Relaxed structures from a DFT study of these cases:
- N on Si's site with added H near the interface of SiO2 on Si(001) (model 3)
- N on Si's site near the interface of SiO2 on Si(001) (model 3)

They can include metastable forms and reference structures, such as a clean host or a free molecule. Learned potentials proposed many of the starting structures, and made any amorphous part.

A periodic cell (H6NO69Si132, charge -1), relaxed in r2SCAN:
208
Lattice="10.8886 0 0 0 10.8886 0 0.5359 0.1607 30.0152" pbc="T T T"
O 8.31 2.699 0.241
O 2.803 8.19 0.15
Si 4.393 4.103 0.649
Si 1.651 7.098 0.612
Si 3.924 9.314 0.621
Si 1.286 1.283 0.719
Si 9.135 9.101 0.738
Si 7.238 1.562 0.781
Si 9.428 3.769 0.825
Si 7.447 7.378 0.761
Si 2.804 5.402 1.852
Si 5.567 8.203 1.935
Si 2.824 0.028 1.973
Si 8.315 5.513 1.959
Si 0.079 8.202 1.97
Si 5.665 2.763 2.067
Si 8.286 10.836 2.097
Si 10.918 2.606 2.172
Si 4.216 1.375 3.337
Si 1.473 4.074 3.322
Si 4.21 6.755 3.258
Si 1.445 9.559 3.347
Si 6.976 4.159 3.398
Si 9.699 6.78 3.377
Si 6.826 9.553 3.41
Si 9.617 1.256 3.518
Si 2.836 8.138 4.634
Si 2.837 2.724 4.696
Si 0.142 5.416 4.737
Si 5.541 5.457 4.717
Si 8.257 8.149 4.694
Si 8.275 2.724 4.758
Si 0.127 10.833 4.815
Si 5.515 10.912 4.77
Si 1.483 1.359 6.094
Si 6.898 1.378 6.111
Si 4.192 4.083 6.072
Si 9.66 4.055 6.102
Si 1.5 6.8 6.063
Si 6.904 6.802 6.088
Si 4.154 9.497 6.066
Si 9.609 9.479 6.107
Si 2.84 5.44 7.444
Si 8.268 5.412 7.432
Si 10.992 8.123 7.433
Si 5.53 8.159 7.446
Si 2.811 10.859 7.441
Si 5.539 2.732 7.451
Si 11 2.69 7.469
Si 8.262 10.876 7.452
Si 4.18 1.347 8.77
Si 9.624 1.329 8.838
Si 1.48 4.062 8.796
Si 6.916 4.063 8.824
Si 4.181 6.799 8.837
Si 9.634 6.761 8.785
Si 1.436 9.502 8.803
Si 6.89 9.52 8.808
Si 2.84 2.693 10.144
Si 10.988 5.398 10.14
Si 8.265 8.125 10.124
Si 5.516 10.899 10.142
Si 8.252 2.682 10.206
Si 5.567 5.435 10.178
Si 2.784 8.161 10.188
Si 10.973 10.835 10.195
Si 1.486 1.326 11.501
Si 4.211 4.042 11.508
Si 9.642 4.063 11.528
Si 1.415 6.755 11.526
Si 6.93 6.801 11.538
Si 9.595 9.441 11.534
Si 4.149 9.573 11.512
Si 6.857 1.311 11.563
Si 11.016 2.671 12.833
Si 2.851 5.419 12.822
Si 5.54 8.227 12.807
Si 5.53 2.711 12.944
Si 8.305 5.433 12.908
Si 10.873 8.017 12.925
Si 8.155 10.729 12.873
Si 2.803 10.898 12.943
Si 9.573 1.257 14.043
Si 4.236 6.829 14.113
Si 1.407 9.403 14.149
Si 1.496 4.063 14.169
Si 6.914 4.12 14.26
Si 4.165 1.385 14.363
Si 6.838 9.397 14.379
Si 9.467 6.788 14.464
Si 10.721 10.595 15.38
Si 8.352 2.659 15.456
Si 5.922 5.903 15.485
Si 2.858 8.146 15.505
Si 11.045 5.385 15.56
Si 3.04 3.036 15.65
Si 5.552 10.908 15.695
Si 7.71 7.763 16.079
O 0.839 0.62 16.308
Si 10.073 3.613 16.734
Si 4.296 4.747 16.729
Si 1.775 6.552 16.834
Si 7.262 1.187 16.909
Si 4.252 9.388 16.935
Si 9.128 9.537 16.874
O 2.297 2.542 17.07
Si 0.779 1.959 17.208
O 3.037 5.627 17.345
O 8.285 10.878 17.399
H 3.373 10.142 17.881
O 4.973 3.962 17.982
N 7.089 7.482 18.012
H 9.614 3.985 18.092
O 6.885 2.148 18.194
O 1.044 7.168 18.158
O 10.014 9.04 18.178
Si 5.721 8.381 18.497
O 0.376 1.416 18.669
O 7.394 4.791 18.696
Si 6.324 3.567 18.76
O 9.467 6.515 18.843
Si 10.588 7.692 18.876
Si 7.852 6.331 19.056
O 6.075 9.81 19.278
O 4.927 7.488 19.64
Si 10.923 1.278 20.217
O 5.864 3.31 20.285
O 11.032 8.104 20.386
O 9.321 1.199 20.538
O 4.751 0.909 20.62
O 7.653 6.465 20.688
Si 5.664 10.468 20.697
O 0.67 10.761 20.742
O 0.648 2.587 20.91
O 3.282 3.017 20.953
Si 4.779 2.453 21.117
Si 4.607 7.748 21.204
Si 10.895 9.404 21.331
O 7.017 10.941 21.44
O 1.614 4.968 21.497
O 3.087 7.276 21.508
O 4.842 9.328 21.525
Si 8.594 0.231 21.626
Si 1.852 3.35 21.645
O 9.307 9.668 21.56
Si 7.064 6.236 22.176
O 5.582 6.882 22.167
Si 2.388 6.094 22.358
O 7.016 4.668 22.623
O 5.282 2.603 22.657
O 0.719 9.131 22.748
O 8.832 0.859 23.093
O 3.551 5.271 23.134
O 1.757 2.808 23.161
O 7.91 7.021 23.324
Si 6.263 3.55 23.532
O 1.431 6.729 23.491
H 2.215 3.257 23.876
Si 0.737 8.102 23.979
O 7.283 2.585 24.336
Si 8.119 1.208 24.487
O 10.149 7.742 24.472
O 5.396 4.334 24.663
Si 3.991 5.119 24.669
Si 8.656 7.247 24.736
O 7.165 10.848 24.944
O 1.524 8.775 25.202
O 2.808 4.22 25.338
O 4.111 6.563 25.366
O 9.318 1.446 25.547
O 8.691 5.831 25.546
O 7.973 8.404 25.656
O 5.45 8.841 25.746
Si 6.893 9.58 25.926
H 2.957 10.678 26.038
O 0.77 2.708 26.152
Si 4.573 7.665 26.455
Si 2.219 9.488 26.469
Si 10.173 2.245 26.648
Si 2.05 3.579 26.614
O 9.372 3.619 26.995
Si 8.967 5.193 27.007
O 3.267 8.388 27.087
O 3.115 2.618 27.354
O 5.281 4.165 27.433
O 6.94 10.186 27.436
O 1.094 9.942 27.548
O 1.631 4.796 27.582
O 5.433 6.849 27.573
O 5.379 1.449 27.734
O 10.179 6.039 27.703
O 10.383 1.2 27.878
O 7.609 5.336 27.866
Si 4.571 2.82 28.021
Si 6.026 5.443 28.128
Si 6.145 0.229 28.494
Si 0.574 5.526 28.56
Si 11.035 10.764 28.571
O 9.916 9.751 29.177
O 1.368 6.723 29.297
H 7.694 7.307 29.341
O 5.079 10.189 29.29
O 7.197 0.922 29.496
O 4.423 3.099 29.609
O 10.906 4.434 29.604
H 2.344 2.393 29.749
O 5.761 5.348 29.73
O 0.978 0.325 29.878

A periodic cell (H6NO69Si132, charge -1), relaxed in r2SCAN:
208
Lattice="10.8886 0 0 0 10.8886 0 0.5359 0.1607 30.0152" pbc="T T T"
O 2.818 8.199 0.134
O 8.327 2.713 0.234
Si 1.666 7.114 0.61
Si 3.934 9.325 0.609
Si 1.292 1.288 0.715
Si 4.408 4.112 0.67
Si 7.462 7.378 0.742
Si 9.147 9.101 0.725
Si 7.254 1.582 0.784
Si 9.445 3.771 0.833
Si 2.815 5.414 1.843
Si 8.33 5.52 1.945
Si 5.582 8.209 1.908
Si 2.837 0.034 1.958
Si 0.095 8.214 1.959
Si 5.687 2.773 2.074
Si 8.305 10.843 2.077
Si 0.047 2.61 2.172
Si 4.229 6.763 3.236
Si 4.234 1.375 3.318
Si 1.49 4.081 3.306
Si 1.465 9.565 3.332
Si 7.001 4.167 3.391
Si 9.72 6.784 3.354
Si 6.843 9.557 3.379
Si 9.634 1.253 3.503
Si 2.857 8.14 4.611
Si 2.857 2.728 4.666
Si 8.297 2.722 4.74
Si 0.16 5.42 4.713
Si 5.561 5.465 4.694
Si 8.277 8.154 4.655
Si 5.534 10.91 4.742
Si 0.148 10.835 4.795
Si 4.213 4.083 6.036
Si 1.521 6.798 6.034
Si 6.931 6.811 6.048
Si 4.18 9.496 6.036
Si 1.507 1.365 6.059
Si 6.917 1.371 6.081
Si 9.685 4.056 6.073
Si 9.628 9.474 6.069
Si 0.142 2.694 7.432
Si 5.556 2.73 7.409
Si 2.862 5.433 7.407
Si 8.291 5.42 7.386
Si 11.007 8.12 7.391
Si 5.562 8.159 7.407
Si 2.833 10.861 7.396
Si 8.284 10.865 7.412
Si 4.199 1.343 8.726
Si 9.659 6.755 8.746
Si 1.456 9.502 8.742
Si 9.655 1.321 8.775
Si 1.508 4.06 8.767
Si 6.937 4.071 8.76
Si 4.214 6.791 8.779
Si 6.922 9.508 8.775
Si 2.859 2.678 10.111
Si 8.284 2.691 10.11
Si 5.586 5.423 10.127
Si 11.017 5.404 10.102
Si 8.292 8.103 10.095
Si 2.814 8.157 10.102
Si 11.001 10.832 10.134
Si 5.543 10.894 10.083
Si 4.159 9.562 11.425
Si 1.503 1.308 11.463
Si 6.896 1.339 11.457
Si 4.235 4.03 11.463
Si 9.671 4.035 11.452
Si 1.468 6.773 11.461
Si 6.948 6.768 11.5
Si 9.637 9.438 11.471
Si 5.526 8.208 12.721
Si 8.222 10.8 12.746
Si 11.014 2.648 12.782
Si 2.874 5.413 12.767
Si 8.322 5.355 12.844
Si 5.581 2.701 12.876
Si 10.994 8.087 12.863
Si 2.826 10.858 12.878
Si 9.652 1.196 14.03
Si 1.506 4.043 14.09
Si 4.255 6.804 14.065
Si 4.203 1.352 14.247
Si 1.437 9.484 14.21
Si 6.844 9.507 14.161
Si 6.958 4.038 14.258
Si 9.619 6.73 14.255
Si 5.924 5.845 15.438
Si 7.853 7.798 15.432
Si 10.496 10.366 15.423
Si 8.353 2.493 15.463
Si 2.997 2.917 15.536
Si 11.043 5.311 15.523
Si 2.861 8.088 15.469
Si 5.529 10.864 15.635
O 11.119 0.322 16.722
Si 10.029 3.542 16.695
Si 4.245 4.643 16.681
O 2.171 2.15 16.759
Si 1.75 6.497 16.795
Si 4.265 9.309 16.898
Si 7.198 1.035 16.972
Si 0.64 1.802 17.209
O 2.996 5.538 17.297
Si 8.309 8.9 17.465
O 7.892 10.513 17.566
H 3.358 10.11 17.776
O 4.928 3.876 17.947
H 9.535 3.975 18.025
O 1.012 7.09 18.137
O 9.806 8.784 18.118
O 6.903 2.156 18.182
N 7.263 7.858 18.521
Si 5.653 8.48 18.658
O 0.549 1.698 18.818
Si 6.277 3.561 18.763
O 7.211 4.922 18.752
Si 10.561 7.568 18.886
O 9.463 6.364 18.958
Si 7.854 6.364 19.245
O 5.747 9.97 19.35
O 4.9 7.497 19.741
Si 10.941 1.322 20.279
O 5.815 3.257 20.285
O 11.022 8.1 20.35
O 9.318 1.201 20.508
O 0.652 10.747 20.687
O 4.618 0.925 20.889
O 7.729 6.403 20.867
Si 5.554 10.51 20.851
O 3.234 3.097 21
O 0.59 2.535 21.18
Si 4.717 2.508 21.205
Si 4.597 7.726 21.319
Si 10.875 9.4 21.296
O 6.996 10.956 21.425
O 9.289 9.68 21.536
Si 8.577 0.247 21.604
O 3.073 7.256 21.592
O 1.541 4.96 21.66
O 4.856 9.294 21.688
Si 1.831 3.346 21.789
O 5.576 6.828 22.243
Si 7.075 6.228 22.32
Si 2.366 6.091 22.466
O 5.243 2.71 22.727
O 0.701 9.119 22.71
O 7.075 4.664 22.757
O 8.812 0.889 23.069
O 3.55 5.272 23.21
O 1.88 2.775 23.295
O 7.87 7.079 23.447
Si 6.267 3.566 23.632
O 1.438 6.766 23.597
H 2.351 3.249 23.985
Si 0.737 8.164 24
O 7.247 2.542 24.406
Si 8.135 1.192 24.493
O 10.15 7.824 24.514
Si 4.007 5.14 24.742
O 5.424 4.378 24.756
Si 8.683 7.278 24.823
O 7.223 10.8 24.94
O 1.54 8.902 25.174
O 2.839 4.225 25.404
O 4.107 6.596 25.408
O 9.349 1.452 25.529
O 8.759 5.834 25.568
O 8.002 8.39 25.791
O 5.476 8.854 25.776
Si 6.921 9.581 25.971
H 2.995 10.75 26.077
O 0.77 2.723 26.181
Si 4.575 7.7 26.49
Si 2.238 9.559 26.47
Si 10.171 2.251 26.658
Si 2.046 3.587 26.657
O 9.359 3.614 27.014
Si 8.968 5.189 27.036
O 3.263 8.439 27.086
O 3.095 2.618 27.408
O 5.236 4.2 27.463
O 1.103 9.989 27.544
O 6.956 10.231 27.455
O 1.628 4.823 27.595
O 5.415 6.881 27.62
O 5.382 1.483 27.734
O 7.584 5.343 27.845
O 10.161 6.037 27.761
O 10.361 1.208 27.889
Si 4.56 2.837 28.049
Si 6.011 5.465 28.149
Si 6.143 0.265 28.502
Si 0.578 5.539 28.587
Si 11.029 10.778 28.575
O 9.922 9.743 29.161
O 1.369 6.747 29.302
H 7.72 7.306 29.321
O 5.073 10.213 29.277
O 7.189 0.954 29.506
O 4.435 3.099 29.64
O 10.946 4.428 29.627
H 2.346 2.387 29.734
O 5.78 5.356 29.753
O 0.958 0.335 29.891

A periodic cell (H6NO69Si132, charge -1), relaxed in r2SCAN:
208
Lattice="10.8886 0 0 0 10.8886 0 0.5359 0.1607 30.0152" pbc="T T T"
O 2.808 8.2 0.141
O 8.315 2.712 0.241
Si 1.655 7.111 0.606
Si 3.925 9.326 0.612
Si 1.282 1.286 0.713
Si 4.396 4.108 0.658
Si 9.14 9.098 0.734
Si 7.245 1.575 0.779
Si 9.432 3.775 0.836
Si 7.452 7.38 0.751
Si 2.81 5.415 1.843
Si 5.574 8.214 1.916
Si 2.83 0.039 1.962
Si 8.32 5.522 1.954
Si 0.088 8.213 1.964
Si 5.676 2.773 2.067
Si 8.299 10.845 2.082
Si 0.041 2.614 2.172
Si 4.221 6.768 3.241
Si 4.227 1.382 3.322
Si 1.484 4.086 3.31
Si 1.456 9.571 3.335
Si 6.989 4.17 3.392
Si 9.713 6.788 3.362
Si 6.837 9.563 3.387
Si 9.629 1.26 3.507
Si 2.854 8.152 4.616
Si 5.532 0.034 4.748
Si 2.854 2.738 4.675
Si 8.294 2.735 4.743
Si 0.159 5.429 4.72
Si 5.557 5.474 4.701
Si 8.273 8.162 4.667
Si 0.143 10.844 4.803
Si 4.211 4.096 6.048
Si 1.52 6.811 6.04
Si 4.177 9.51 6.043
Si 1.504 1.374 6.069
Si 6.915 1.387 6.087
Si 9.683 4.069 6.079
Si 6.927 6.82 6.062
Si 9.624 9.486 6.082
Si 0.14 2.709 7.442
Si 5.561 2.747 7.421
Si 8.295 5.433 7.399
Si 2.863 5.454 7.416
Si 11.011 8.136 7.402
Si 5.558 8.178 7.417
Si 2.838 10.879 7.409
Si 8.283 10.887 7.422
Si 4.203 1.367 8.743
Si 9.653 1.342 8.793
Si 1.512 4.076 8.771
Si 6.944 4.084 8.779
Si 4.213 6.813 8.796
Si 9.665 6.773 8.759
Si 1.461 9.52 8.755
Si 6.913 9.539 8.783
Si 2.872 2.712 10.126
Si 8.286 2.705 10.145
Si 5.595 5.446 10.136
Si 11.027 5.414 10.112
Si 8.295 8.141 10.089
Si 2.816 8.182 10.128
Si 5.541 10.925 10.113
Si 11.015 10.862 10.145
Si 1.517 1.341 11.477
Si 6.888 1.366 11.506
Si 4.25 4.063 11.486
Si 9.686 4.054 11.478
Si 1.48 6.773 11.476
Si 6.957 6.808 11.489
Si 9.643 9.47 11.469
Si 4.155 9.597 11.46
Si 5.544 8.239 12.726
Si 11.06 2.687 12.817
Si 2.906 5.448 12.802
Si 8.339 5.415 12.83
Si 10.963 8.072 12.841
Si 8.223 10.804 12.772
Si 5.573 2.743 12.929
Si 2.833 10.919 12.922
Si 9.611 1.279 14.03
Si 1.556 4.082 14.146
Si 4.278 6.869 14.102
Si 1.449 9.429 14.15
Si 6.862 9.491 14.19
Si 4.21 1.397 14.34
Si 6.972 4.146 14.251
Si 9.596 6.766 14.287
Si 10.726 10.592 15.375
Si 8.38 2.658 15.458
Si 11.096 5.393 15.532
Si 5.995 5.962 15.474
Si 2.901 8.171 15.511
Si 3.098 3.056 15.642
Si 7.845 7.813 15.586
Si 5.585 10.885 15.646
O 0.81 0.609 16.341
Si 10.103 3.633 16.712
Si 4.364 4.782 16.758
Si 1.807 6.569 16.83
Si 9.091 9.48 16.815
Si 7.261 1.161 16.886
Si 4.334 9.37 16.943
O 2.324 2.538 17.034
Si 0.799 1.972 17.21
O 3.077 5.643 17.328
O 8.247 10.804 17.349
H 3.432 10.202 17.797
O 5.034 3.997 18.005
H 9.637 4.032 18.057
O 1.036 7.139 18.146
O 9.95 8.924 18.086
O 6.868 2.1 18.176
N 7.01 7.391 18.365
Si 5.693 8.337 18.621
O 0.403 1.47 18.688
Si 6.347 3.513 18.814
O 7.458 4.684 18.838
O 9.482 6.431 18.904
Si 10.558 7.63 18.864
Si 7.864 6.255 19.213
O 5.993 9.815 19.351
O 4.623 7.604 19.656
Si 10.911 1.292 20.228
O 5.829 3.189 20.306
O 11.008 8.135 20.342
O 9.305 1.195 20.523
O 4.659 0.838 20.746
O 0.656 10.769 20.742
Si 5.631 10.434 20.792
O 7.823 6.306 20.868
O 0.61 2.592 20.957
O 3.245 3.005 20.976
Si 4.723 2.398 21.172
Si 4.53 7.736 21.255
Si 10.88 9.405 21.322
O 1.589 4.966 21.541
O 7 10.97 21.47
Si 8.581 0.245 21.632
O 9.297 9.682 21.576
Si 1.823 3.347 21.682
O 3.018 7.317 21.663
O 4.899 9.27 21.672
O 5.534 6.742 22.046
Si 7.025 6.152 22.245
Si 2.336 6.082 22.439
O 5.214 2.571 22.714
O 6.983 4.593 22.716
O 0.717 9.09 22.727
O 8.833 0.891 23.094
O 1.738 2.797 23.197
O 3.513 5.253 23.185
O 7.699 7.003 23.46
Si 6.208 3.486 23.602
O 1.347 6.676 23.57
H 2.198 3.248 23.909
Si 0.658 8.081 23.974
O 7.214 2.509 24.406
O 10.032 7.77 24.375
Si 8.117 1.172 24.501
O 5.347 4.28 24.729
Si 3.965 5.098 24.712
Si 8.59 7.224 24.778
O 7.213 10.768 24.935
O 1.397 8.747 25.234
O 2.769 4.216 25.373
O 4.111 6.549 25.39
O 9.31 1.434 25.565
O 8.729 5.798 25.557
O 7.961 8.344 25.78
O 5.442 8.839 25.77
H 2.904 10.648 25.943
Si 6.897 9.55 25.959
O 0.747 2.7 26.19
Si 2.171 9.48 26.44
Si 4.553 7.668 26.468
Si 2.025 3.571 26.647
Si 10.148 2.236 26.675
O 9.346 3.604 27.037
Si 8.957 5.181 27.03
O 3.23 8.393 27.061
O 3.097 2.613 27.382
O 6.936 10.206 27.448
O 5.246 4.188 27.456
O 1.622 4.796 27.608
O 5.398 6.869 27.611
O 1.103 9.977 27.556
O 5.378 1.473 27.736
O 10.16 6.032 27.739
O 10.353 1.198 27.91
O 7.584 5.351 27.858
Si 4.556 2.831 28.035
Si 6.006 5.461 28.141
Si 6.139 0.251 28.495
Si 0.568 5.534 28.578
Si 11.026 10.766 28.582
O 9.918 9.732 29.171
O 1.361 6.742 29.298
H 7.709 7.307 29.331
O 5.067 10.211 29.283
O 7.189 0.937 29.501
O 4.419 3.1 29.628
O 10.925 4.441 29.632
H 2.328 2.382 29.724
O 5.767 5.355 29.747
O 0.954 0.32 29.903

A periodic cell (H6NO69Si132, net moment 1 μB), relaxed in r2SCAN:
208
Lattice="10.8886 0 0 0 10.8886 0 0.5359 0.1607 30.0152" pbc="T T T"
O 8.31 2.697 0.247
O 2.803 8.188 0.157
Si 4.39 4.1 0.645
Si 1.649 7.096 0.613
Si 3.925 9.311 0.622
Si 1.286 1.281 0.721
Si 9.134 9.101 0.738
Si 7.237 1.559 0.781
Si 9.429 3.768 0.822
Si 7.446 7.377 0.764
Si 2.803 5.399 1.854
Si 5.566 8.2 1.94
Si 2.823 0.025 1.975
Si 8.313 5.511 1.961
Si 0.076 8.2 1.973
Si 5.662 2.761 2.067
Si 8.284 10.834 2.102
Si 10.917 2.606 2.174
Si 4.213 1.373 3.34
Si 1.47 4.073 3.326
Si 4.206 6.753 3.261
Si 1.442 9.558 3.349
Si 6.972 4.157 3.399
Si 9.695 6.779 3.382
Si 6.824 9.55 3.416
Si 9.614 1.256 3.52
Si 2.832 8.136 4.637
Si 2.832 2.721 4.701
Si 0.138 5.414 4.743
Si 5.537 5.454 4.72
Si 8.253 8.146 4.704
Si 8.271 2.721 4.76
Si 0.123 10.831 4.819
Si 5.51 10.91 4.776
Si 1.477 1.356 6.1
Si 6.894 1.377 6.115
Si 4.187 4.082 6.077
Si 9.654 4.053 6.107
Si 1.496 6.798 6.068
Si 6.896 6.797 6.097
Si 4.148 9.494 6.072
Si 9.607 9.479 6.116
Si 2.834 5.438 7.45
Si 8.26 5.406 7.44
Si 10.988 8.121 7.441
Si 2.804 10.854 7.449
Si 5.534 2.73 7.456
Si 10.992 2.686 7.476
Si 5.52 8.155 7.454
Si 8.255 10.875 7.459
Si 4.173 1.345 8.774
Si 9.616 1.327 8.85
Si 1.473 4.06 8.8
Si 6.907 4.058 8.836
Si 4.169 6.797 8.849
Si 9.625 6.76 8.789
Si 1.43 9.5 8.817
Si 6.883 9.516 8.812
Si 2.831 2.69 10.147
Si 10.977 5.396 10.141
Si 8.258 8.123 10.131
Si 5.509 10.895 10.145
Si 8.24 2.676 10.223
Si 5.558 5.433 10.189
Si 2.771 8.156 10.209
Si 10.961 10.829 10.208
Si 1.478 1.324 11.504
Si 4.199 4.04 11.513
Si 9.637 4.065 11.535
Si 1.389 6.749 11.541
Si 6.927 6.802 11.547
Si 4.146 9.576 11.521
Si 6.844 1.297 11.578
Si 9.58 9.434 11.552
Si 11.012 2.673 12.833
Si 2.829 5.408 12.825
Si 5.534 8.219 12.821
Si 5.512 2.701 12.946
Si 8.289 5.428 12.919
Si 8.149 10.72 12.902
Si 2.794 10.898 12.945
Si 10.849 8.015 12.954
Si 9.561 1.275 14.043
Si 4.205 6.831 14.103
Si 1.482 4.057 14.182
Si 1.411 9.393 14.15
Si 6.909 4.099 14.253
Si 4.142 1.39 14.369
Si 6.784 9.424 14.425
Si 9.471 6.739 14.513
Si 10.754 10.637 15.348
Si 5.874 5.865 15.45
Si 8.351 2.667 15.469
Si 2.853 8.143 15.516
Si 11.051 5.36 15.604
Si 3.023 3.034 15.663
Si 5.51 10.934 15.731
Si 7.606 7.664 16.08
O 0.866 0.634 16.296
Si 4.278 4.737 16.749
Si 10.066 3.597 16.771
Si 9.153 9.592 16.83
Si 7.243 1.204 16.912
Si 1.78 6.551 16.85
Si 4.231 9.39 16.953
O 2.295 2.552 17.095
Si 0.783 1.954 17.23
O 3.039 5.63 17.371
O 8.266 10.873 17.37
N 7.135 7.508 17.947
H 3.354 10.109 17.926
O 4.971 3.939 17.978
H 9.604 3.962 18.129
O 9.979 9.005 18.114
O 6.9 2.155 18.207
O 1.055 7.189 18.162
Si 5.749 8.408 18.476
O 0.365 1.371 18.665
O 7.378 4.813 18.652
Si 6.325 3.574 18.763
O 9.48 6.505 18.819
Si 10.588 7.694 18.866
Si 7.87 6.33 19.038
O 6.114 9.827 19.252
O 5.009 7.477 19.616
Si 10.927 1.285 20.227
O 5.878 3.336 20.287
O 11.013 8.136 20.362
O 9.325 1.214 20.543
O 4.772 0.929 20.582
O 7.657 6.478 20.656
Si 5.678 10.486 20.674
O 0.673 10.774 20.761
O 0.666 2.609 20.872
O 3.296 3.027 20.939
Si 4.791 2.465 21.114
Si 4.638 7.749 21.178
Si 10.889 9.417 21.34
O 7.02 10.954 21.431
O 1.631 4.981 21.484
O 3.121 7.262 21.454
O 4.843 9.336 21.47
Si 8.596 0.245 21.633
Si 1.865 3.363 21.631
O 9.3 9.678 21.551
Si 7.087 6.243 22.166
O 5.613 6.908 22.155
Si 2.42 6.101 22.342
O 5.299 2.604 22.649
O 7.022 4.675 22.602
O 0.71 9.125 22.747
O 8.837 0.863 23.098
O 1.76 2.809 23.139
O 3.579 5.276 23.118
O 7.949 7.019 23.3
Si 6.276 3.558 23.526
O 1.478 6.751 23.474
H 2.2 3.258 23.868
Si 0.755 8.101 23.984
O 7.3 2.597 24.326
Si 8.124 1.214 24.494
O 10.178 7.708 24.478
O 5.407 4.339 24.654
Si 3.999 5.121 24.662
Si 8.672 7.244 24.731
O 7.162 10.859 24.942
O 1.535 8.792 25.198
O 2.811 4.22 25.322
O 4.116 6.564 25.359
O 8.678 5.832 25.547
O 9.323 1.445 25.551
O 7.989 8.418 25.627
O 5.462 8.835 25.739
Si 6.899 9.583 25.919
O 0.775 2.712 26.143
H 2.967 10.687 26.052
Si 4.581 7.663 26.451
Si 2.229 9.493 26.475
Si 10.181 2.248 26.649
Si 2.055 3.583 26.605
O 9.377 3.62 26.993
Si 8.967 5.192 27.008
O 3.275 8.388 27.084
O 3.121 2.622 27.344
O 5.29 4.16 27.431
O 6.945 10.181 27.433
O 1.635 4.797 27.576
O 5.439 6.845 27.568
O 1.1 9.939 27.554
O 5.38 1.444 27.736
O 10.183 6.04 27.698
O 10.395 1.203 27.88
O 7.615 5.333 27.875
Si 4.574 2.817 28.017
Si 6.03 5.441 28.128
Si 6.149 0.223 28.492
Si 0.577 5.525 28.554
Si 11.039 10.764 28.573
O 9.917 9.754 29.181
O 1.369 6.72 29.299
H 7.69 7.305 29.346
O 5.085 10.182 29.292
O 7.199 0.915 29.498
O 4.422 3.096 29.606
O 10.905 4.433 29.602
O 5.757 5.348 29.731
H 2.346 2.392 29.751
O 0.978 0.321 29.886
